Calculated properties

| crystal | space group | system | functional | remark | ω$_{max}$(Γ) [cm⁻¹] |
|---|---|---|---|---|---|
| Ga2 Sb1 Se4 | I4/m | - | HSE06 | without LO-TO splitting | 283 |
| Ti4GaGe | P4/mmm | - | MACE-MPA-0 (machine-learned potential) | without LO-TO splitting | 252 |
| Mo1 Nb1 Si6 Ta1 | P2 | - | PET-MAD-S 1.6 (machine-learned potential) | without LO-TO splitting | 410 |
| Tl2SiCl6 | Fm-3m | - | N12 | without LO-TO splitting | 410 |
| L10 NbIr | - | - | N12 | without LO-TO splitting | 201 |
| As1 Ga1 In4 Sb4 | Imm2 | - | r2SCAN | without LO-TO splitting | 209 |
| Ge1 Hf2 | I4/mcm | -3% biaxial strain in the (001) plane, other dimensions held | PET-OMat-S (machine-learned potential) | without LO-TO splitting | 265 |
| C4 Ca3 Co1 | C2/m | -0.5% biaxial strain in the (100) plane | PET-OMat-S (machine-learned potential) | doubtful: it relaxed to a cell whose proportions differ from the given one's by over 8%; without LO-TO splitting | 1635 |
| As1 Si1 Te2 Ti2 | P$\bar{4}$m2 | - | HSE06+D3(BJ) | without LO-TO splitting | 379 |
| Nb3B4 | Immm | +4.5% shear strain between [010] and [001] | PET-OMat-S (machine-learned potential) | without LO-TO splitting | 740 |
| B19 TiPt | Pmma | - | r2SCAN | without LO-TO splitting | 256 |
| Ta$_3$AlC$_2$ MAX phase | - | +1.5% uniaxial strain along [1-100], other dimensions held | PBEsol | without LO-TO splitting | 694 |